K2MnO7P2 [P2_1/c] by r2SCAN+U -> formation energy -2.53 eV/atom
AgMg8Pt2 [C2/m] by r2SCAN -> formation energy -0.41 eV/atom